{"formula": "GaAl7As8", "sg": "P-4m2", "case": "+1% biaxial strain in the (001) plane", "xc": "DFT-LDA", "calculated band gap [eV]": 1.32}